Simulation summary

We ran PBEsol on HSE06 geometries on a defect pair of a zirconium atom occupying a hafnium lattice site and a tantalum atom occupying a hafnium lattice site ($\mathrm{Zr_{Hf}}$–$\mathrm{Ta_{Hf}}$) in monoclinic hafnium dioxide (#14) (charge -1, spin 1, about C1 symmetry, nucleus: Ta with 7 O at 2.10 to 2.26 Å, part of the defect and with the most spin) (remark: transition-metal guests' couplings missed their lab check; the orbital term is left out, and may be large; the isotropic part lacks core polarization) and found that its axial ¹⁸¹Ta hyperfine coupling b (A∥ = a + 2b) is -17.1 MHz.